DFT results

| compound | functional | remark | formation energy (reference species: CH₄(g), H₂(g)) [eV] |
|---|---|---|---|
| cyclo[CH₂CH₂CH₂CH₂CH]* on D0₂₃-ZrAl₃(110), Al termination | optB88-vdW//rev-vdW-DF2 | the same calculation in rev-vdW-DF2 missed its lab check | 3.46 |